Relaxed structures from a DFT study of these cases:
- an O vacancy with added 2 H near the interface of amorphous SiO2 on amorphous InGaZnO4
- an O vacancy near the interface of amorphous SiO2 on amorphous InGaZnO4

They can include metastable forms and reference structures, such as a clean host or a free molecule. Learned potentials proposed many of the starting structures, and made any amorphous part.

A periodic cell (Ga20H2In20O149Si35Zn20, charge +2), relaxed in HSE06:
246
Lattice="11 0 0 0 11 0 0 0 26.3236" pbc="T T T"
O 6.865 4.637 0.002
Si 9.264 10.149 0.119
O 7.584 10.041 0.165
O 6.692 1.994 0.421
Zn 8.83 2.27 0.462
Zn 0.464 5.881 0.503
O 1.522 7.608 0.541
O 9.647 0.6 0.639
O 4.632 3.868 0.577
Ga 6.233 0.251 0.657
O 2.139 2.613 0.688
O 2.159 10.558 0.839
In 5.375 5.895 0.911
O 9.566 6.121 0.945
O 6.65 7.526 1.124
O 9.952 9.098 1.173
Zn 2.97 3.989 1.938
In 8.63 7.596 1.89
Ga 0.851 8.8 1.936
O 9.13 3.39 1.999
In 1.941 1.13 2.169
O 1.096 4.899 2.163
H 9.256 0.595 2.328
O 5.968 10.855 2.423
O 4.302 5.527 2.697
Zn 4.551 9.457 2.665
Ga 10.714 3.771 2.789
O 2.675 8.557 2.852
O 8.862 0.7 3.232
O 10.882 7.662 3.184
O 0.704 10.372 3.152
O 0.485 2.162 3.25
Zn 7.969 2.63 3.285
O 6.055 2.943 3.26
O 3.524 0.01 3.432
O 3.18 2.599 3.39
Zn 7.476 10.34 3.574
O 8.078 8.529 3.654
Ga 5.489 4.589 3.809
Zn 3.603 7.081 3.768
Zn 0.724 6.051 3.901
In 5.061 1.311 3.968
O 6.997 5.6 4.031
Ga 2.214 9.937 4.14
O 5.11 8.317 4.272
O 10.347 4.663 4.423
In 10.648 0.783 4.562
Zn 6.819 7.393 4.838
In 9.808 8.363 4.864
O 2.329 6.298 5.007
O 6.45 0.039 5.12
Ga 2.571 2.287 5.128
O 8.135 2.738 5.209
O 1.671 0.688 5.428
O 4.709 4.638 5.476
In 8.302 4.843 5.516
O 2.257 9.159 5.73
O 9.663 10.305 5.723
Zn 5.238 9.555 5.803
O 4.268 1.953 5.905
O 8.572 6.927 5.897
H 10.458 2.035 6.021
O 1.823 3.667 6.094
Zn 10.876 3.678 6.122
O 0.091 7.338 6.157
Ga 3.069 5.048 6.264
In 7.829 1.093 6.387
Ga 1.819 7.634 6.565
Ga 5.345 3.44 6.837
O 6.224 8.107 6.92
O 6.886 4.437 7.22
O 9.639 4.76 7.269
O 4.176 10.19 7.252
In 2.011 10.626 7.291
O 3.068 6.552 7.434
Ga 9.916 6.686 7.436
O 6.128 1.808 7.568
Zn 9.851 10.062 7.713
Ga 4.589 0.836 7.839
O 3.861 4.035 7.849
Zn 4.814 7.297 7.853
O 7.787 10.634 7.953
Ga 7.436 8.775 8.136
O 8.737 2.059 8.234
O 9.203 8.257 8.227
O 1.647 8.746 8.3
O 0.266 0.109 8.429
O 2.862 1.282 8.434
Ga 8.041 3.794 8.511
Ga 2.554 3.083 8.698
O 0.351 6.29 8.721
O 0.735 3.308 8.954
Zn 10.467 1.756 9.112
Ga 7.097 1.054 9.256
In 2.198 7.062 9.517
O 5.234 0.459 9.634
Ga 10.776 4.8 9.562
O 4.31 7.679 9.628
O 8.909 4.872 9.796
O 6.913 2.934 9.85
O 6.902 8.775 9.889
Zn 0.92 9.613 9.996
In 4.948 9.51 10.284
O 3.387 3.053 10.44
Zn 5.274 3.719 10.575
O 6.101 5.569 10.742
O 3.163 5.723 10.752
O 7.758 0.426 10.867
O 2.965 10.087 10.946
O 10.349 10.264 10.877
In 3.12 1.095 11.046
In 8.467 9.399 11.137
O 9.84 2.289 11.184
Ga 7.902 5.662 11.204
O 1.332 8.052 11.219
O 0.398 4.961 11.315
Ga 4.686 6.562 11.379
Zn 2.252 4.264 11.571
O 8.829 7.174 11.716
In 7.802 2.324 11.779
Ga 10.636 0.764 11.949
O 1.294 1.545 11.976
O 4.816 8.348 12.15
O 5.716 2.477 12.23
Zn 10.3 3.832 12.491
O 7.867 4.348 12.539
In 0.235 6.825 12.472
In 2.695 8.883 12.846
O 3.595 1.205 13.105
O 4.598 5.554 13.135
O 7.615 9.372 13.051
O 5.905 0.089 13.513
Si 5.138 1.522 13.486
O 2.403 4.15 13.507
O 2.253 6.819 13.455
O 9.913 10.953 13.463
Ga 5.785 9.086 13.64
O 10.231 5.462 13.678
Zn 8.512 7.714 13.661
O 10.395 8.311 13.71
O 1.347 10.088 13.834
In 6.165 4.178 13.911
Zn 7.86 0.075 14.02
O 8.223 1.989 13.979
In 1.876 2.098 14.014
O 10.789 2.631 13.956
Si 3.154 5.548 13.961
Si 10.82 9.791 14.208
O 6.602 7.616 14.51
O 4.099 9.193 14.552
O 5.308 2.502 14.719
Si 9.482 2.478 14.912
Si 9.791 5.383 15.227
O 9.123 3.941 15.51
O 3.441 5.622 15.539
O 8.675 6.567 15.466
O 6.439 5.176 15.603
Si 7.024 6.627 15.731
O 10.317 9.915 15.757
O 2.093 1.972 15.971
O 9.824 1.482 16.125
O 0.077 5.635 16.135
Si 4.086 9.687 16.12
O 5.4 10.628 16.23
O 7.89 10.84 16.386
O 2.767 10.488 16.544
Si 9.513 10.987 16.653
O 4.382 3.72 17.079
Si 3.593 5.106 17.07
O 4.331 8.465 17.122
Si 6.507 0.208 17.236
Si 2.457 0.977 17.157
O 6.705 7.288 17.153
O 6.292 1.79 17.447
O 2.095 4.956 17.677
Si 0.59 5.537 17.655
Si 5.3 7.471 17.945
O 3.765 1.41 18.025
Si 4.935 2.526 17.987
O 4.452 6.107 18.012
O 1.235 0.89 18.203
O 0.572 7.046 18.243
O 9.861 10.806 18.198
O 10.566 4.609 18.492
O 6.503 10.485 18.674
Si 10.887 0.748 19.05
O 10.082 2.131 19.248
O 5.763 8.077 19.378
O 5.303 3.11 19.452
O 2.59 8.167 19.567
Si 1.143 7.449 19.689
Si 10.318 3.635 19.754
Si 5.882 9.625 19.893
O 4.351 10.004 20.272
O 0.221 0.098 20.476
O 3.09 4.067 20.474
O 1.323 6.098 20.54
O 0.159 8.47 20.461
O 0.622 3.596 20.691
Si 4.668 3.896 20.697
O 9.062 4.157 20.653
Si 3.322 8.891 20.822
O 5.245 5.402 20.882
Si 1.74 4.657 21.1
O 6.722 9.86 21.239
Si 0.6 9.783 21.314
O 4.031 7.729 21.716
O 2.179 9.664 21.659
O 4.926 3.063 22.053
Si 4.993 6.479 22.059
Si 8.787 4.046 22.24
O 6.455 7.038 22.416
O 7.509 3.12 22.534
O 1.876 4.846 22.696
O 10.846 9.847 22.72
Si 6.765 10.444 22.764
O 6.077 0.901 22.892
O 10.143 3.514 22.939
O 8.886 8.125 22.888
Si 6.091 2.499 23.004
O 8.524 5.496 22.973
O 8.348 10.696 23.057
Si 7.834 6.957 23.205
O 4.336 5.673 23.334
Si 9.438 9.569 23.403
O 6.128 9.436 23.831
Si 2.891 5.164 23.892
O 5.759 2.959 24.53
Si 10.547 3.537 24.502
O 0.698 2.445 24.798
O 2.942 3.789 24.766
O 2.344 6.422 24.782
O 7.554 6.971 24.816
O 9.703 9.609 24.996
O 2.939 1.015 25.09
O 10.862 5.013 25.128
O 2.781 9.182 25.079
O 9.094 3.26 25.215
Si 2.212 2.465 25.392
In 8.686 5.34 25.613
In 6.181 8.508 25.608
Si 2.724 7.684 25.729
Si 3.133 10.581 25.863
Si 5.927 3.312 26.09
O 4.279 7.403 26.22
O 4.737 10.404 26.294

A periodic cell (Ga20H2In20O149Si35Zn20, charge +2), relaxed in HSE06:
246
Lattice="11 0 0 0 11 0 0 0 26.3236" pbc="T T T"
O 6.861 4.612 0.026
O 4.693 10.395 0.001
Si 9.244 10.188 0.125
O 7.564 10.04 0.174
O 6.65 1.975 0.425
Zn 8.766 2.307 0.503
Zn 0.442 5.884 0.496
O 1.537 7.58 0.548
O 4.606 3.875 0.557
Ga 6.199 0.23 0.694
O 9.592 0.635 0.68
O 2.153 2.584 0.703
In 5.377 5.884 0.92
O 9.545 6.139 0.945
O 2.087 10.508 0.851
O 6.635 7.526 1.11
O 9.962 9.128 1.15
In 8.611 7.648 1.854
Ga 0.885 8.828 1.906
Zn 2.993 3.965 1.951
O 9.104 3.404 2.063
O 1.094 4.871 2.134
In 1.964 1.112 2.185
H 9.199 0.685 2.353
O 5.947 10.834 2.458
O 4.31 5.505 2.709
Ga 10.73 3.742 2.781
Zn 4.559 9.467 2.765
O 2.683 8.566 2.881
O 10.893 7.66 3.128
O 5.994 2.948 3.215
O 0.684 10.32 3.22
O 8.822 0.783 3.267
O 0.493 2.135 3.255
Zn 7.903 2.668 3.348
O 3.481 0.035 3.437
O 3.156 2.604 3.44
O 8.068 8.581 3.62
Zn 3.611 7.057 3.738
Zn 7.451 10.389 3.668
Ga 5.506 4.585 3.843
Zn 0.765 6.064 3.809
In 5.051 1.313 4.04
O 6.954 5.69 4.031
Ga 2.216 9.936 4.195
O 10.406 4.677 4.412
O 5.071 8.301 4.366
In 10.616 0.77 4.551
In 9.839 8.443 4.772
Zn 6.813 7.485 4.895
O 2.32 6.286 4.959
O 6.529 0.24 5.132
Ga 2.502 2.231 5.147
O 7.865 3.038 5.286
In 8.47 5.022 5.314
O 1.592 0.612 5.473
O 4.691 4.57 5.505
O 9.653 10.316 5.706
O 8.61 7.04 5.837
O 2.59 9.15 5.782
H 10.275 2.115 5.909
O 4.125 1.769 5.951
O 1.779 3.637 6.098
O 0.104 7.501 6.143
Zn 4.739 9.039 6.143
Zn 10.849 3.713 6.221
Ga 3.008 5.05 6.262
In 7.797 1.287 6.399
Ga 1.843 7.656 6.542
Ga 5.381 3.657 6.978
O 6.198 7.956 7.03
O 9.538 4.879 7.222
O 2.926 6.497 7.426
Ga 9.915 6.819 7.42
In 1.983 10.665 7.379
O 6.085 2.028 7.54
O 4.235 10.165 7.602
Ga 4.556 0.968 7.717
O 6.628 4.875 7.677
Zn 9.823 10.149 7.686
O 3.8 4.077 7.867
O 7.729 10.784 7.943
Ga 7.387 8.915 8.049
O 8.731 2.243 8.159
O 9.149 8.368 8.193
O 1.628 8.799 8.291
O 0.202 0.218 8.399
O 2.824 1.329 8.434
Zn 5.655 6.5 8.392
Ga 8.023 3.937 8.543
Ga 2.504 3.12 8.711
O 0.286 6.396 8.722
O 0.686 3.402 8.885
Zn 10.41 1.842 9.114
Ga 7.028 1.11 9.302
In 2.288 7.043 9.41
O 4.43 7.539 9.498
O 5.193 0.611 9.609
Ga 10.783 4.896 9.574
O 8.934 4.919 9.844
O 6.833 8.886 9.8
In 4.796 9.531 9.835
O 6.938 2.979 9.871
Zn 0.911 9.558 10.019
O 3.383 3.075 10.426
Zn 5.276 3.716 10.595
O 6.111 5.654 10.583
O 3.187 5.741 10.74
O 2.944 10.083 10.787
O 10.336 10.242 10.84
O 7.797 0.491 10.857
In 3.167 1.086 10.972
In 8.409 9.43 11.071
O 9.871 2.316 11.168
Ga 7.889 5.708 11.217
O 1.405 8.01 11.178
O 0.455 4.987 11.3
Ga 4.692 6.624 11.348
Zn 2.305 4.285 11.567
O 8.784 7.234 11.669
In 7.835 2.383 11.794
Ga 10.655 0.747 11.89
O 1.317 1.527 11.925
O 4.787 8.387 12.067
O 5.725 2.48 12.207
Zn 10.446 3.806 12.47
O 7.761 4.41 12.534
In 0.31 6.832 12.48
In 2.748 8.894 12.772
O 3.616 1.165 13.042
O 7.626 9.397 13.01
O 4.617 5.554 13.087
O 9.941 10.965 13.425
O 5.934 0.106 13.515
Si 5.146 1.519 13.451
O 2.425 4.144 13.495
O 2.281 6.822 13.453
Ga 5.789 9.101 13.546
O 10.239 5.457 13.628
Zn 8.525 7.742 13.611
O 10.417 8.313 13.673
O 1.374 10.081 13.762
In 6.136 4.191 13.935
Si 3.18 5.547 13.936
Zn 7.882 0.088 13.983
O 8.253 2.007 13.952
In 1.913 2.057 13.971
O 10.832 2.629 13.953
Si 10.848 9.797 14.16
O 6.603 7.611 14.432
O 4.125 9.206 14.505
O 5.266 2.506 14.689
Si 9.511 2.488 14.893
Si 9.796 5.395 15.184
O 8.682 6.583 15.409
O 9.138 3.952 15.477
O 3.491 5.613 15.508
O 6.448 5.198 15.611
Si 7.03 6.657 15.678
O 10.346 9.928 15.711
O 2.113 1.97 15.933
O 9.833 1.488 16.105
O 0.075 5.645 16.107
Si 4.103 9.688 16.076
O 5.416 10.623 16.217
O 7.908 10.838 16.371
O 2.781 10.49 16.494
Si 9.533 10.985 16.622
Si 3.618 5.111 17.046
Si 2.474 0.973 17.12
O 4.393 3.718 17.07
O 6.714 7.346 17.091
O 4.319 8.462 17.083
Si 6.522 0.207 17.219
O 6.306 1.792 17.424
O 2.111 4.98 17.636
Si 0.595 5.534 17.626
Si 5.313 7.487 17.9
O 3.779 1.402 17.996
Si 4.947 2.519 17.971
O 4.487 6.11 17.98
O 1.252 0.891 18.168
O 0.554 7.034 18.235
O 9.889 10.791 18.164
O 10.593 4.583 18.467
O 6.507 10.498 18.666
Si 10.909 0.735 19.02
O 10.095 2.113 19.228
O 5.771 8.083 19.339
O 5.306 3.096 19.442
O 2.576 8.146 19.554
Si 10.332 3.616 19.735
Si 1.127 7.433 19.681
Si 5.874 9.626 19.871
O 4.337 9.987 20.243
O 0.245 0.082 20.443
O 3.095 4.076 20.45
O 1.303 6.082 20.534
O 0.147 8.454 20.457
O 9.079 4.139 20.64
O 0.631 3.573 20.682
Si 4.671 3.89 20.682
Si 3.316 8.871 20.804
O 5.259 5.391 20.875
Si 1.741 4.643 21.087
O 6.696 9.855 21.23
Si 0.598 9.771 21.3
O 4.031 7.712 21.696
O 2.175 9.638 21.651
O 4.915 3.061 22.044
Si 4.994 6.466 22.051
Si 8.787 4.045 22.226
O 6.45 7.04 22.415
O 7.498 3.131 22.52
O 1.878 4.822 22.683
O 10.835 9.857 22.702
Si 6.749 10.448 22.751
O 6.065 0.907 22.882
O 8.531 5.504 22.943
O 8.879 8.137 22.913
Si 6.084 2.504 22.995
O 10.127 3.501 22.951
O 8.335 10.707 23.023
Si 7.833 6.956 23.198
O 4.331 5.657 23.324
Si 9.428 9.594 23.396
O 6.121 9.447 23.832
Si 2.89 5.135 23.883
O 5.757 2.966 24.523
Si 10.522 3.53 24.516
O 0.671 2.44 24.832
O 2.928 3.753 24.754
O 2.337 6.388 24.779
O 7.538 6.955 24.809
O 9.691 9.688 24.988
O 2.89 0.977 25.109
O 10.837 5.012 25.129
O 2.763 9.153 25.084
O 9.072 3.259 25.237
Si 2.193 2.443 25.403
In 8.667 5.343 25.62
In 6.164 8.504 25.599
Si 2.725 7.649 25.721
Si 3.094 10.546 25.882
Si 5.906 3.301 26.089
O 4.281 7.374 26.2

A periodic cell (Ga20H2In20O149Si35Zn20, charge +3, net moment 1 μB), relaxed in HSE06:
246
Lattice="11 0 0 0 11 0 0 0 26.3236" pbc="T T T"
O 4.718 10.405 0.033
Si 9.257 10.163 0.081
O 7.583 10.058 0.181
Zn 8.881 2.286 0.427
Zn 0.516 5.876 0.418
O 6.73 2.005 0.457
O 1.556 7.608 0.49
O 9.664 0.602 0.619
O 4.681 3.843 0.595
Ga 6.232 0.266 0.665
O 2.163 2.564 0.69
O 2.118 10.501 0.817
In 5.434 5.893 0.885
O 9.627 6.131 0.917
O 6.693 7.534 1.122
O 9.979 9.112 1.115
Ga 0.85 8.89 1.743
Zn 3.049 3.953 1.889
In 8.68 7.591 1.881
O 9.205 3.406 1.97
O 1.185 4.898 2.098
H 9.235 0.583 2.215
In 1.976 1.117 2.191
O 5.951 10.918 2.447
Zn 4.6 9.49 2.62
O 4.415 5.487 2.692
Ga 10.777 3.815 2.779
O 2.83 8.493 2.76
O 8.866 0.687 3.141
O 0.797 10.397 3.054
Zn 8.057 2.59 3.21
O 0.014 7.779 3.152
O 0.501 2.194 3.312
O 3.213 2.59 3.388
O 6.228 2.914 3.597
O 8.206 8.568 3.634
Zn 7.476 10.333 3.561
O 3.472 10.979 3.552
Zn 0.937 6.17 3.659
Zn 3.787 7.057 3.731
Ga 5.597 4.614 3.841
In 5.015 1.309 4.044
O 7.099 5.646 4.008
Ga 2.248 9.708 4.03
O 10.378 4.838 4.321
O 5.209 8.351 4.25
In 10.674 0.602 4.404
Zn 6.914 7.478 4.793
O 2.429 6.421 4.95
In 9.941 8.35 4.908
O 6.497 0.072 5.125
Ga 2.461 2.396 5.117
O 8.636 2.684 5.213
H 9.572 2.775 5.431
O 4.804 4.704 5.494
In 8.345 4.99 5.543
O 1.36 1.016 5.625
O 1.625 9.269 5.636
Zn 5.304 9.571 5.793
O 9.628 10.369 5.773
O 4.164 2.014 5.915
O 8.569 7.076 5.941
O 1.868 3.885 6.05
Zn 0.214 4.772 6.096
Ga 3.189 5.174 6.247
O 0.145 7.018 6.199
In 7.888 0.996 6.442
Ga 1.79 7.726 6.604
Ga 5.336 3.417 6.834
O 6.207 8.184 6.988
O 3.973 10.249 6.973
O 6.973 4.314 7.119
O 9.654 4.895 7.246
In 1.864 10.738 7.253
O 3.076 6.641 7.415
O 6.109 1.749 7.495
Ga 9.897 6.774 7.59
Ga 4.516 0.806 7.732
Zn 9.824 10.13 7.821
O 3.901 4.088 7.857
Zn 4.806 7.359 7.903
O 8.869 2.093 8.089
O 7.779 10.633 8.069
Ga 7.417 8.782 8.227
O 9.205 8.317 8.324
O 1.621 8.774 8.268
O 2.845 1.314 8.431
Ga 8.048 3.71 8.506
O 0.254 0.128 8.557
Ga 2.59 3.128 8.713
O 0.317 6.329 8.835
O 0.77 3.361 8.982
Zn 10.489 1.819 9.165
Ga 6.97 0.952 9.311
O 5.173 0.341 9.508
Ga 10.77 4.798 9.629
In 2.185 7.095 9.555
O 4.276 7.681 9.667
O 6.911 2.835 9.802
O 8.884 4.838 9.773
O 6.877 8.726 9.969
Zn 0.911 9.632 10.047
In 4.938 9.479 10.393
O 3.393 3.041 10.454
Zn 5.285 3.673 10.591
O 6.074 5.522 10.735
O 3.124 5.707 10.758
O 7.668 0.364 10.916
O 10.308 10.229 10.923
In 3.047 1.087 11.034
O 2.948 10.074 10.978
O 9.804 2.258 11.175
Ga 7.876 5.628 11.205
In 8.449 9.353 11.22
O 1.313 8.056 11.253
O 0.365 4.935 11.375
Ga 4.658 6.507 11.412
Zn 2.232 4.242 11.59
O 8.788 7.135 11.739
In 7.784 2.26 11.805
Ga 10.6 0.74 11.975
O 1.248 1.54 11.977
O 5.697 2.42 12.203
O 4.79 8.293 12.198
Zn 10.231 3.823 12.528
O 7.851 4.296 12.524
In 0.236 6.801 12.514
In 2.672 8.868 12.895
O 3.556 1.186 13.088
O 4.582 5.502 13.144
O 7.597 9.332 13.134
O 5.862 0.045 13.505
Si 5.102 1.481 13.467
O 2.376 4.124 13.525
O 2.244 6.79 13.474
O 9.872 10.938 13.49
O 10.181 5.458 13.703
Zn 8.497 7.656 13.703
O 10.372 8.295 13.713
Ga 5.766 9.03 13.69
O 1.314 10.086 13.844
In 6.16 4.135 13.937
O 8.187 1.966 14.007
In 1.846 2.073 14.025
O 10.752 2.601 13.957
Si 3.14 5.512 13.981
Zn 7.806 0.048 14.097
Si 10.789 9.775 14.222
O 6.564 7.533 14.522
O 4.074 9.154 14.583
O 5.279 2.462 14.699
Si 9.458 2.45 14.933
Si 9.772 5.361 15.26
O 9.114 3.915 15.535
O 8.655 6.542 15.512
O 6.445 5.111 15.636
O 3.441 5.594 15.553
Si 7.002 6.575 15.761
O 10.301 9.882 15.775
O 2.089 1.954 15.976
O 9.811 1.452 16.138
O 0.076 5.621 16.139
Si 4.064 9.657 16.15
O 5.389 10.586 16.238
O 7.875 10.814 16.383
O 2.748 10.467 16.559
Si 9.5 10.958 16.668
O 4.375 3.688 17.084
Si 3.582 5.07 17.084
Si 6.492 0.175 17.244
Si 2.441 0.959 17.166
O 6.673 7.252 17.171
O 4.305 8.439 17.156
O 6.276 1.756 17.45
O 2.083 4.915 17.682
Si 0.585 5.514 17.66
O 3.749 1.385 18.04
Si 4.924 2.494 17.997
O 4.43 6.072 18.034
Si 5.274 7.437 17.969
O 1.21 0.879 18.199
O 9.839 10.782 18.215
O 0.578 7.018 18.257
O 10.551 4.587 18.483
O 6.501 10.447 18.677
Si 10.869 0.731 19.055
O 10.058 2.111 19.254
O 5.748 8.041 19.398
O 5.303 3.082 19.459
O 2.593 8.134 19.583
Si 10.308 3.616 19.746
Si 1.142 7.425 19.703
Si 5.875 9.593 19.896
O 4.348 9.983 20.276
O 0.221 0.088 20.479
O 3.091 4.059 20.463
O 0.161 8.457 20.463
O 9.057 4.152 20.644
O 1.311 6.082 20.573
O 0.62 3.574 20.675
Si 4.667 3.884 20.692
Si 3.323 8.87 20.831
O 5.251 5.389 20.876
Si 1.737 4.629 21.096
O 6.717 9.825 21.242
Si 0.607 9.772 21.309
O 4.03 7.712 21.736
O 2.182 9.649 21.665
O 4.919 3.067 22.063
Si 4.997 6.46 22.055
Si 8.789 4.036 22.227
O 6.455 7.024 22.425
O 7.508 3.119 22.534
O 1.887 4.781 22.7
O 10.855 9.84 22.719
Si 6.763 10.441 22.749
O 6.071 0.895 22.862
O 10.151 3.492 22.912
O 8.883 8.124 22.856
Si 6.092 2.489 22.991
O 8.541 5.486 22.974
O 8.348 10.701 23.024
Si 7.846 6.948 23.186
O 4.35 5.639 23.329
Si 9.432 9.569 23.365
O 6.133 9.459 23.847
Si 2.911 5.118 23.88
O 5.777 2.917 24.536
Si 10.566 3.528 24.466
O 0.706 2.433 24.797
O 2.965 3.757 24.783
O 2.367 6.38 24.776
O 7.586 6.976 24.805
O 2.827 9.157 25.048
O 9.672 9.611 24.964
O 2.933 0.978 25.088
O 10.887 5.008 25.081
O 9.112 3.27 25.188
Si 2.22 2.433 25.387
In 8.724 5.352 25.583
In 6.222 8.498 25.595
Si 2.773 7.655 25.687
Si 3.133 10.548 25.854
Si 5.965 3.3 26.079
O 4.324 7.377 26.185
O 6.899 4.632 26.299
